First-principles data

With r²SCAN-L, we obtain for ZnCuAgGeTe4 in I-4 (+1.5% biaxial strain in the (001) plane) a density of states within about 0.2 eV of the Fermi energy of 0.094 states/eV per atom.

With LDA, we obtain for ordered Sr0.5Ca0.5O2 in C2 (-3% biaxial strain in the (001) plane) a volume of 12.8 Å^3/atom.

With PET-MAD-S 1.6 (machine-learned potential), we obtain for Cu2SiSe2Te in Imm2 (remark: without LO-TO splitting) an ω_max(Γ) of 407 cm⁻¹.

Calculations on MgSrAsH in P3m1 with LDA (remark: doubtful: it relaxed to a cell whose proportions differ from the given one's by over 8%) yield a ΔE_f of -0.88 eV atom⁻¹.